Q: What does r2SCAN+rVV10 give for the reaction ZnEt2 → ZnEt* + Et* (dissociative adsorption) on bare Mo(110) (1.12 nm² cell)?
A: The zero-point correction to E_ads before reaction is -0.04 eV and the zero-point vibrational contribution to the energy of reaction, with the separated reactants as the zero of energy and the product as the final state is -0.06 eV.

Task: estimate the r2SCAN-D4//ωB97X-D3(BJ) result for the gas-phase dissociative ionization e⁻ + BMeI2 → BI2 + CH3⁺ + 2 e⁻ (remark: not checked against measurements).
Answer: reaction threshold energy from thermochemistry at 0 K 14.16 eV

Task: estimate the r2SCAN+rVV10 result for wurtzite AlN doped with 8.33% La on the cation sites (film orientation (0001), +3% biaxial strain, Al44La4N48 simulation cell, one quasi-random structure).
Answer: average Born dynamical charge of Al transverse to the c axis 2.58 e, Z*_33(Al), mean, with axis 3 along c 2.75 e, average Born dynamical charge of La transverse to the c axis 3.78 e, Z*_33(La), mean, with axis 3 along c 3.86 e, average Born dynamical charge of N transverse to the c axis -2.68 e and Z*_33(N), mean, with axis 3 along c -2.84 e

Q: What does transition-state theory on rev-vdW-DF2//r2SCAN+rVV10 give for HfCl4 adsorbed on a full inhibitor layer of butanethiol (bound by BuSH + OH* → C4H9S* + H2O; 3.0 per nm²), less one molecule per cell, on hydroxylated monoclinic ZrO2(-111) facet bearing 4.5 bridging OH groups per square nanometer (supercell area 1.33 nm², p_gas = 10 Pa) (remark: not checked against measurements; with estimated vibrations)?
A: The log10 θ_eq of the intact molecule at 250 °C, neglecting reactions is 0.0.

Task: estimate the ωB97M-V//ωB97X-D3(BJ) result for the gas-phase ion-pair formation e⁻ + Cu(OMe)2 → Cu(OMe)⁻ + OCH3⁺ (rearranged) + e⁻ (remark: not checked against measurements; the double hybrid and the other functionals disagree).
Answer: reaction threshold energy from thermochemistry at 0 K 8.64 eV

Q: What does DFT-r2SCAN give for a-In-Ga-O (In:Ga = 1:2) containing an H_i defect (charge +1, hydroxyl configuration, O coordinated to Ga at 1.87 Å and In at 2.17 Å, second-nearest O to H at 1.58 Å) (remark: a learned potential made the glass; this method's wavenumbers just missed their lab check)?
A: The O-H stretching vibration wavenumber without anharmonic correction is 2762 cm^-1, the bond length d(O-H) is 1.016 angstrom and the QTAIM charge of H is 0.63 e.

Task: estimate the RPBE//rev-vdW-DF2 result for the reaction CHCC* → CH* + C2* on Mo/Si-terminated tetragonal MoSi2(110) (remark: the saddle has no imaginary mode on a rigid slab; a much lower path may exist).
Answer: E_TS − E_IS, with the adsorbed reactant as initial state 1.38 eV

Task: estimate the PBE0-D3(BJ)//ωB97X-D3(BJ) result for the prereaction complex for gas-phase formation of Rh(CH2CHCH2)(C2H5)I(CO) from Rh(CH2CHCH2)(CO) and CH3CH2I by oxidative addition (OA) (multiplicity: singlet) (remark: not checked against measurements).
Answer: 298 K enthalpy referenced to the isolated reactants -106.8 kJ mol⁻¹

Task: estimate the r2SCAN+rVV10 result for layered hexagonal (held flat) AlN with Ca on 12.5% of the cation sites and Hf on 12.5% of the cation sites (stress-free, one quasi-random Al36Ca6Hf6N48 cell).
Answer: ECN of Al 4.3, mean interatomic distance from Al to its bonded neighbors 1.963 angstrom, ECN of Hf 4.7, mean interatomic distance from Hf to its bonded neighbors 2.094 angstrom, ECN of Ca 4.9 and mean interatomic distance from Ca to its bonded neighbors 2.251 angstrom

Q: What does r2SCAN on r2SCAN+rVV10 geometries give for 2H-MoSe2 (space group P63/mmc) doped with 2.0×10²¹ cm⁻³ bromine occupying 6.25% of the selenium sites (neutral dopants periodically arranged in the layered bulk, cell fixed to the undoped r2SCAN+rVV10 one, spin-orbit interaction omitted) (remark: not checked against measurements; the sampled k-points may miss some valleys)?
A: The E_F − E_C (undoped host with the same number of electrons in jellium) is 0.240 eV.

Task: estimate the HSE06 on r2SCAN geometries result for an O atom (neighbours Ga at 1.86 Å (which has 3 O), Ga at 1.90 Å (4 O), Zn at 2.15 Å (5 O), Zn at 2.22 Å (4 O); 2.67 Å from the defect) at an O vacancy (charge +1; the missing O was bonded to 1 In, 1 Ga and 2 Zn; nearest metals Ga at 1.9 Å, Zn at 2.0 Å, Zn at 2.3 Å, In at 2.8 Å and Ga at 3.5 Å) in amorphous In-Ga-Zn oxide (In:Ga:Zn = 1:3:6) (remark: a learned potential made the glass; this form is never the stable one in HSE06).
Answer: N_s↑ − N_s↓ in the atom's PAW sphere 0.008 electrons and p spin population ρ_p inside the atom's PAW sphere 0.068 electrons

Q: What does DFT-r2SCAN give for an In atom (neighbours O at 2.11, 2.13, 2.14, 2.14 and 2.33 Å; nearest metal Zn at 3.02 Å; 5.2 Å from the defect) at an O vacancy (charge +1; the missing O was bonded to 2 In and 1 Ga; nearest metals Ga at 1.6 Å, In at 2.0 Å, Zn at 3.2 Å, Zn at 3.3 Å and In at 3.3 Å) in amorphous In-Ga-Zn oxide (In:Ga:Zn = 5:1:6) (remark: a learned potential made the glass; this form is never the stable one in HSE06)?
A: The N_s↑ − N_s↓ in the atom's PAW sphere is 0.001 electrons, the p spin population ρ_p inside the atom's PAW sphere is 0.001 electrons and the d-projected spin population within the atomic PAW sphere is 0.001 electrons.